Calculated properties

When the silicon-calcium pair (Si_Ga–Ca_Ga) in wurtzite GaN (space group P63mc, hexagonal) (charge 0, C1 symmetry, local vibrational mode: the 3rd highest of 9, mainly a stretch of N-Si) is calculated with r2SCAN (remark: may lie within the host's longitudinal optical band), the squared amplitude of the normalised mass-weighted eigenvector on one N atom at a distance of 1.79 Å from the defect Si is 0.48, the fraction of the mode's kinetic energy localized on the defect's Si atom is 0.14, the fraction of the mode's kinetic energy on a nearby N atom is 0.07 and the squared amplitude of the normalised mass-weighted eigenvector on one N atom at a distance of 1.80 Å from the defect Si is 0.03.
We ran PBE0-D3(BJ)//ωB97X-D3(BJ) on Al(C2H5)F2 + HF → AlF3 + C2H6 (gas-phase protonolysis) (remark: the same calculation in ωB97M-V missed its lab check on activation energies) and found that its activation enthalpy ΔH‡ at 298 K for the singlet pathway from isolated reactants is -28.6 kJ/mol.